DFT results

TiSnTaS₆ (titanium tin tantalum sulfide) [P3m1, No. 156], neutral S vacancy (site 3 of 6), supercell size: 36 atoms | PBE+D3(BJ) | density of states within about 0.4 eV of the Fermi energy: 0.276 states/eV per atom
ordered Hf₀.₂₅Zr₀.₂₅Ti₀.₅Si₂ [C2, No. 5], As on the Si site (site 4 of 6), 1 of 24 replaced | PBEsol (remark: doubtful: it relaxed to a cell whose proportions differ from the given one's by over 8%) | density of states within about 0.4 eV of the Fermi energy: 0.310 states/eV per atom
CoCu₂Al₃ intermetallic [P4/mmm, No. 123], neutral Al vacancy (next to 6 Al and 8 Cu), supercell size: 24 atoms | LDA | density of states within about 0.4 eV of the Fermi energy: 0.342 states/eV per atom | spin polarisation near the Fermi level: -0.33 % | net spin magnetisation per cell: 1.974 μB | maximum local spin moment: 0.516 μB
In5GaAs2N4 [Cm] | r²SCAN | density of states within about 0.4 eV of the Fermi energy: 0.046 states/eV per atom
Co2Al5 [P63/mmc], Ni substituting for Al (next to 10 Al and 3 Co), 1 in 20 | PBEsol | density of states within about 0.4 eV of the Fermi energy: 0.446 states/eV per atom
TiSn₂Se₆ (titanium tin selenide) [R3̄, No. 148], neutral Sn vacancy, supercell size: 36 atoms | r²SCAN+rVV10 | density of states within about 0.4 eV of the Fermi energy: 0.476 states/eV per atom
LaSb₂As₃ [P6̄m2, No. 187], neutral Sb vacancy, supercell size: 24 atoms | PBE | density of states within about 0.4 eV of the Fermi energy: 0.423 states/eV per atom
LiHg₃ intermetallic [P6₃/mmc, No. 194], with +1.2% equibiaxial strain applied parallel to (0001) | PBE | density of states within about 0.4 eV of the Fermi energy: 0.283 states/eV per atom
Ag [Fm-3m] | PBE+SOC (remark: doubtful) | density of states within about 0.4 eV of the Fermi energy: 0.275 states/eV per atom
stage-1 LiC₆, neutral interstitial O atom, supercell size: 42 atoms | r²SCAN (remark: doubtful) | density of states within about 0.4 eV of the Fermi energy: 0.137 states/eV per atom
ordered In₀.₇₅Ga₀.₂₅P₀.₂₅Sb₀.₇₅ [Amm2, No. 38] | PBEsol | density of states within about 0.4 eV of the Fermi energy: 0.131 states/eV per atom | energy of mixing ΔE_mix (reference states: Ga₄PSb₃ and In₄PSb₃, both in space group Amm2): 42.48 meV/atom
CSi₇ [P4̄m2, No. 115], neutral Si vacancy (site 2 of 4), supercell size: 32 atoms | PBEsol (remark: doubtful) | density of states within about 0.4 eV of the Fermi energy: 0.199 states/eV per atom
C49 titanium disilicide, neutral Si vacancy (8-fold site), supercell size: 30 atoms | optB88-vdW | density of states within about 0.4 eV of the Fermi energy: 0.337 states/eV per atom
Fe4Te7S [R3] | PBEsol | density of states within about 0.4 eV of the Fermi energy: 0.377 states/eV per atom
Hf7TiC5 [Cm] | r²SCAN | density of states within about 0.4 eV of the Fermi energy: 0.392 states/eV per atom | energy of mixing ΔE_mix (reference states: Hf₈C₅ and Ti₈C₅, both in space group R3̄m): 14.33 meV/atom
Mg₆AuAg intermetallic [P4/mmm, No. 123], neutral Mg-on-Au antisite defect, supercell size: 32 atoms | PBEsol | density of states within about 0.4 eV of the Fermi energy: 0.359 states/eV per atom
TaVWN₃ (tantalum vanadium tungsten nitride) [P6̄, No. 174] | LDA+SOC | density of states within about 0.4 eV of the Fermi energy: 0.571 states/eV per atom
rutile-type iridium oxide, with +0.75% equibiaxial strain applied parallel to (001) | PBE | density of states within about 0.4 eV of the Fermi energy: 0.478 states/eV per atom
CuPt-ordered GaAs₀.₅Sb₀.₅ [R3m, No. 160], Ge on the As site, 1 of 7 replaced | PBEsol | density of states within about 0.4 eV of the Fermi energy: 0.130 states/eV per atom
Mn5Si3-type pentatitanium trisilicide, Ge on the Si site, 8.33% Ge substitution | PBE | density of states within about 0.4 eV of the Fermi energy: 0.720 states/eV per atom
ThNi₂ intermetallic [Fd3̄m, No. 227] | PBEsol | density of states within about 0.4 eV of the Fermi energy: 0.999 states/eV per atom
TiTaSi4 [F222], neutral Si vacancy (10-fold site), 36-atom cell | PBEsol | density of states within about 0.4 eV of the Fermi energy: 0.333 states/eV per atom
La₆In₂CO [P4/mmm, No. 123], Ba on the La site (next to 2 C), 8.33% Ba substitution | r²SCAN | density of states within about 0.4 eV of the Fermi energy: 0.559 states/eV per atom
Hf2SSe2Te [P3m1], Br substituting for S, under +1.2% of biaxial strain in the (0001) plane (on the ordered crystal's own axes), 1 in 4 | optB86b-vdW | density of states within about 0.4 eV of the Fermi energy: 0.263 states/eV per atom
BaCu₂Ga intermetallic [R3̄m, No. 166], Ge on the Ga site, 12.5% Ge substitution | PBE | density of states within about 0.4 eV of the Fermi energy: 0.524 states/eV per atom
Ti2HfCN2 [I4/mmm], neutral N interstitial, 30-atom cell | PBE | density of states within about 0.4 eV of the Fermi energy: 0.307 states/eV per atom
ordered Sn₀.₄Si₀.₁Ge₀.₅ [Imm2, No. 44], Sb on the Sn site (site 2 of 4), 25% Sb substitution | TPSS | density of states within about 0.4 eV of the Fermi energy: 0.252 states/eV per atom
A15 Ta₃Sn, Hf on the Ta site, 16.7% Hf substitution | PBEsol (remark: doubtful: the average over energy may be far from the value at the Fermi level itself, and can even change the other way) | density of states within about 0.4 eV of the Fermi energy: 1.061 states/eV per atom
NbW₂MoS₈ (niobium tungsten molybdenum sulfide) [P3m1, No. 156], neutral S vacancy (site 7 of 8), supercell size: 36 atoms | rev-vdW-DF2 | density of states within about 0.4 eV of the Fermi energy: 0.251 states/eV per atom
ThRu2B2 [Fddd], neutral B interstitial, 30-atom cell | r²SCAN+D3(BJ) | density of states within about 0.4 eV of the Fermi energy: 0.370 states/eV per atom
ThMnSe₃ (thorium manganese selenide) [Cmcm, No. 63], P on the Se site (5-fold site), 16.7% P substitution | optB88-vdW (remark: not the ground state) | density of states within about 0.4 eV of the Fermi energy: 0.481 states/eV per atom | spin polarisation near the Fermi level: -15.58 % | net spin magnetisation per cell: 6.28 μB | maximum local spin moment: 3.672 μB
ordered Hf₀.₇₅Ti₀.₂₅N [Pm3̄m, No. 221] | PBEsol | density of states within about 0.4 eV of the Fermi energy: 0.363 states/eV per atom